First-principles data

Formula & Space group & Case & Method & Remark & Substitution energy [eV] \\
\hline
triclinic Ga3Al5P4As4 & #1 & Sn-for-Ga substitution (site 3 of 3), 1 of 6 replaced & LDA & doubtful: it includes the strain energy of another functional's geometry & 1.42 \\
alpha-silver gallate & - & Li-for-Ag substitution, 1 of 7 replaced & SCAN+rVV10 & doubtful: it includes the strain energy of another functional's geometry & -2.06 \\